{"formula": "Cs2LiCo(CN)6", "sg": "Fm-3m", "xc": "HSE06", "clamped-ion dielectric permittivity ε(∞)": 2.55, "real part of the refractive index": 1.60, "optical birefringence": 0.000, "optical reflectivity at photon energies below Eg": 0.053, "high-frequency polarizability α∞ [Å³ per formula unit]": 23.3}
{"formula": "SrCoRuO6", "sg": "P312, no. 149", "xc": "HSE06", "clamped-ion dielectric permittivity ε(∞)": 7.53, "real part of the refractive index": 2.74, "optical birefringence": 1.085, "optical reflectivity at photon energies below Eg": 0.217, "high-frequency polarizability α∞ [Å³ per formula unit]": 18.9}
{"formula": "Sr2CaMoN4", "sg": "Pmn21", "xc": "r2SCAN", "clamped-ion dielectric permittivity ε(∞)": 4.87, "lattice contribution to the permittivity ε_latt": 6.07, "real part of the refractive index": 2.21, "optical birefringence": 0.042, "optical reflectivity at photon energies below Eg": 0.142, "high-frequency polarizability α∞ [Å³ per formula unit]": 19.8}
{"formula": "Ba3(PSe4)(PO4)", "sg": "P-1, no. 2", "xc": "r2SCAN", "clamped-ion dielectric permittivity ε(∞)": 4.39, "lattice contribution to the permittivity ε_latt": 7.94, "real part of the refractive index": 2.09, "optical birefringence": 0.123, "optical reflectivity at photon energies below Eg": 0.125, "high-frequency polarizability α∞ [Å³ per formula unit]": 38.1}
{"formula": "spinel ZnMn2O4", "xc": "HSE06", "clamped-ion dielectric permittivity ε(∞)": 4.52, "real part of the refractive index": 2.13, "optical birefringence": 0.254, "optical reflectivity at photon energies below Eg": 0.130, "high-frequency polarizability α∞ [Å³ per formula unit]": 9.77, "expt.": "refractive index 2.1 (at 589 nm, least principal value)"}
{"formula": "Gd3WO6(BO3)", "sg": "P63, no. 173", "xc": "HSE06", "clamped-ion dielectric permittivity ε(∞)": 3.99, "real part of the refractive index": 2.00, "optical birefringence": 0.020, "optical reflectivity at photon energies below Eg": 0.111, "high-frequency polarizability α∞ [Å³ per formula unit]": 20.5}
{"formula": "MgFe2PdO6", "sg": "R3, no. 146", "xc": "r²SCAN+U and HSE06", "clamped-ion dielectric permittivity ε(∞)": 6.73, "lattice contribution to the permittivity ε_latt": 9.25, "real part of the refractive index": 2.59, "optical birefringence": 0.062, "optical reflectivity at photon energies below Eg": 0.197, "high-frequency polarizability α∞ [Å³ per formula unit]": 16.2}
{"formula": "TlAgTe", "sg": "Pnma, no. 62", "xc": "HSE06", "clamped-ion dielectric permittivity ε(∞)": 14.2, "real part of the refractive index": 3.76, "optical birefringence": 0.314, "optical reflectivity at photon energies below Eg": 0.336, "high-frequency polarizability α∞ [Å³ per formula unit]": 16.1}
{"formula": "NH4CdCl3-type RbSnI3", "xc": "HSE06", "clamped-ion dielectric permittivity ε(∞)": 4.85, "real part of the refractive index": 2.20, "optical birefringence": 0.186, "optical reflectivity at photon energies below Eg": 0.141, "high-frequency polarizability α∞ [Å³ per formula unit]": 27.7}
{"formula": "Ga2Al4O9", "sg": "P-3c1, no. 165", "xc": "r2SCAN", "clamped-ion dielectric permittivity ε(∞)": 3.35, "lattice contribution to the permittivity ε_latt": 7.93, "real part of the refractive index": 1.83, "optical birefringence": 0.016, "optical reflectivity at photon energies below Eg": 0.086, "high-frequency polarizability α∞ [Å³ per formula unit]": 14.0}
{"formula": "TlCuHfSe3", "sg": "Cmcm, no. 63", "xc": "r2SCAN", "clamped-ion dielectric permittivity ε(∞)": 10.4, "lattice contribution to the permittivity ε_latt": 34.4, "real part of the refractive index": 3.23, "optical birefringence": 0.478, "optical reflectivity at photon energies below Eg": 0.278, "high-frequency polarizability α∞ [Å³ per formula unit]": 26.0}
{"formula": "Sn(NH2)2F2", "sg": "C2/m", "xc": "r²SCAN and r²SCAN+rVV10", "clamped-ion dielectric permittivity ε(∞)": 2.76, "lattice contribution to the permittivity ε_latt": 3.37, "real part of the refractive index": 1.66, "optical birefringence": 0.178, "optical reflectivity at photon energies below Eg": 0.062, "high-frequency polarizability α∞ [Å³ per formula unit]": 7.30}
{"formula": "Ca3InN3", "sg": "Cmcm, no. 63", "xc": "HSE06", "clamped-ion dielectric permittivity ε(∞)": 6.21, "real part of the refractive index": 2.49, "optical birefringence": 0.514, "optical reflectivity at photon energies below Eg": 0.183, "high-frequency polarizability α∞ [Å³ per formula unit]": 18.1}
{"formula": "Ca3ZnON2", "sg": "P4/mmm, no. 123", "xc": "r2SCAN", "clamped-ion dielectric permittivity ε(∞)": 5.05, "lattice contribution to the permittivity ε_latt": 9.95, "real part of the refractive index": 2.25, "optical birefringence": 0.246, "optical reflectivity at photon energies below Eg": 0.147, "high-frequency polarizability α∞ [Å³ per formula unit]": 14.6}
{"formula": "Ba8SrB6N12", "sg": "Pm-3m, no. 221", "xc": "HSE06", "clamped-ion dielectric permittivity ε(∞)": 3.95, "real part of the refractive index": 1.99, "optical birefringence": 0.000, "optical reflectivity at photon energies below Eg": 0.109, "high-frequency polarizability α∞ [Å³ per formula unit]": 60.0}
{"formula": "MgAlON", "sg": "Pca21", "xc": "r2SCAN", "clamped-ion dielectric permittivity ε(∞)": 3.49, "lattice contribution to the permittivity ε_latt": 3.57, "real part of the refractive index": 1.87, "optical birefringence": 0.067, "optical reflectivity at photon energies below Eg": 0.092, "high-frequency polarizability α∞ [Å³ per formula unit]": 4.81}